At the SevenNet-l3i5 (machine-learned potential) level, MgHfNiPd [Cmm2] shows a B_0 of 84 GPa.